## rock-salt zirconium(IV) carbide
RPBE results
K0: 213 GPa
measured: bulk modulus = 220 GPa (single crystal, 298 K)